Calculated properties

HSE06 gives Ag substituting for Zr in rock-salt ZrC in Fm-3m (1 in 16) (remark: doubtful: it includes the strain energy of another functional's geometry) a substitution energy of 7.83 eV.

AM05 predicts that Ge substituting for Bi (Ge_{Bi}) (site 1 of 2) in tetragonal KNaMg2Bi2 in P4mm, tetragonal (1 of 8 replaced) has a substitution energy of 1.08 eV.

r²SCAN predicts that Ag substituting for In (Ag_{In}) in orthorhombic MgLa3Pt2AuIn2 in Amm2, orthorhombic (1 of 8 replaced) has a substitution energy of 0.61 eV.

PBEsol gives Ge substituting for Pb (Ge_{Pb}) in hexagonal Th5Pb3 in P6_3/mcm, hexagonal (1 of 12 replaced) a substitution energy of -0.66 eV.

PET-OMAD-S (machine-learned potential) gives Ga substituting for Al (Ga_{Al}) (site 2 of 5) in monoclinic Ti2NbAl9 in C2/m, monoclinic (1 of 27 replaced) a substitution energy of -0.07 eV.

r²SCAN predicts that Sn substituting for Sb (4-fold site) in Ba3Mg2Cu2Sb4 in P-3m1 (1 in 16) has a substitution energy of 1.65 eV.

optB86b-vdW predicts that Cd substituting for Hg (Cd_{Hg}) in monoclinic Mg2HgSe3 in Cc, monoclinic (1 of 6 replaced) (remark: doubtful: it includes the strain energy of another functional's geometry) has a substitution energy of -0.90 eV.

PBEsol gives Se substituting for Te (Se_{Te}) (5-fold site) in monoclinic CsRbTe3 in Cc, monoclinic (1 of 18 replaced) a substitution energy of 0.11 eV.

HSE06 predicts that Sb substituting for S (Sb_{S}) (site 1 of 3) in trigonal Ge2SSe in P3m1, trigonal (1 of 12 replaced) (remark: doubtful: it includes the strain energy of another functional's geometry) has a substitution energy of 1.01 eV.

BLYP gives Mn substituting for Mg (Mn_{Mg}) in cubic MgSc3S in Pm-3m, cubic (1 of 8 replaced) (remark: doubtful: it includes the strain energy of another functional's geometry) a substitution energy of 1.08 eV.

r2SCAN+rVV10 predicts that W substituting for Mo in MoCu in P4/mmm (1 in 16) has a substitution energy of 0.30 eV.

HSE06 predicts that Li substituting for Ga (Li_{Ga}) in tetragonal CaZn3Ga in I4mm, tetragonal (1 of 5 replaced) (remark: doubtful: it includes the strain energy of another functional's geometry) has a substitution energy of 0.88 eV.

mBEEF predicts that Ag substituting for Cd (Ag_{Cd}) in alpha-UCdO4 (1 of 4 replaced) (remark: doubtful: it includes the strain energy of another functional's geometry) has a substitution energy of 2.68 eV.

rVV10 predicts that Nb substituting for Se (Nb_{Se}) (site 1 of 3) in monoclinic HfSe3 in P2_1/m, monoclinic (1 of 24 replaced) (remark: doubtful) has a substitution energy of -0.24 eV.

r²SCAN predicts that F substituting for O (F_{O}) (site 4 of 4) in monazite-type CaSeO4 in P2_1/c, monoclinic (1 of 16 replaced) has a substitution energy of -0.57 eV.

SevenNet-0+D3(BJ) (machine-learned potential) gives Si substituting for Ga (Si_{Ga}) in cubic V3Ga2C in P4_132, cubic (1 of 8 replaced) a substitution energy of -0.47 eV.

MACE-MPA-0 (machine-learned potential) predicts that Pt substituting for Ag (Pt_{Ag}) (next to 3 Ga and 6 Sc) in trigonal ScAgGa in P31m, trigonal (1 of 9 replaced) has a substitution energy of -2.23 eV.

r²SCAN gives Pb substituting for Tl (Pb_{Tl}) (6-fold site) in monoclinic Cs2Tl3Br5 in C2/m, monoclinic (1 of 9 replaced) a substitution energy of 1.59 eV.

r²SCAN gives Ir substituting for Hf (Ir_{Hf}) (10-fold site) in tetragonal Hf3Te2 in I4/mmm, tetragonal (1 of 15 replaced) (remark: doubtful: it includes the strain energy of another functional's geometry) a substitution energy of 0.33 eV.

OFR2 predicts that Co substituting for Ni (Co_{Ni}) in tetragonal Pt2Ni2GeSi in P4mm, tetragonal (1 of 8 replaced) (remark: doubtful: it includes the strain energy of another functional's geometry) has a substitution energy of 0.23 eV.

vdW-DF2 gives Al substituting for Ni in Ni2Si3 in P63/mmc (1 in 12) (remark: doubtful: it includes the strain energy of another functional's geometry) a substitution energy of 1.36 eV.

r²SCAN gives Br substituting for Te (Br_{Te}) (next to 3 Hf) in a sheet of Hf3SnSe6Te2 (1 of 6 replaced) a substitution energy of -1.38 eV.

r²SCAN gives Te substituting for Sb (Te_{Sb}) (site 2 of 2) in triclinic Zn3Sb2 in P-1, triclinic (1 of 12 replaced) a substitution energy of 0.28 eV.

r2SCAN+rVV10 gives Pb substituting for Ge (Pb_{Ge}) in monoclinic Ag2GeSeTe2 in Cm, monoclinic (1 of 6 replaced) a substitution energy of 0.06 eV.

AM05 gives Ga substituting for Si (site 2 of 3) in La2Pt3SnSi4 in C222 (1 in 12) (remark: doubtful: it includes the strain energy of another functional's geometry) a substitution energy of 0.43 eV.

PBEsol predicts that Te substituting for S (Te_{S}) (site 6 of 7) in monoclinic Ag4CdGe2S7 in Cc, monoclinic (1 of 14 replaced) has a substitution energy of 0.61 eV.

GAM predicts that Ir substituting for Mn in Heusler MnCo2Si in Fm-3m (1 in 8) (remark: doubtful: it includes the strain energy of another functional's geometry) has a substitution energy of 1.62 eV.

PBEsol gives Co substituting for Rh (Co_{Rh}) in tetragonal Y4Rh in I-42d, tetragonal (1 of 6 replaced) a substitution energy of 1.22 eV.

SOGGA gives C substituting for N (C_{N}) in tetragonal U2N2Te in I4/mmm, tetragonal (1 of 10 replaced) (remark: doubtful: it includes the strain energy of another functional's geometry) a substitution energy of 2.74 eV.

r²SCAN gives Sc substituting for Ti (Sc_{Ti}) in tetragonal Ag2CuTiS4 in I-42m, tetragonal (1 of 4 replaced) a substitution energy of 0.10 eV.

HSE06 predicts that Hg substituting for Cu (Hg_{Cu}) (site 1 of 2) in orthorhombic Cu3SbS4 in Pmn2_1, orthorhombic (1 of 12 replaced) has a substitution energy of 1.38 eV.

SG4 predicts that Au substituting for Ru in L12 NbRu3 in Pm-3m (1 in 24) (remark: doubtful: it includes the strain energy of another functional's geometry) has a substitution energy of -0.21 eV.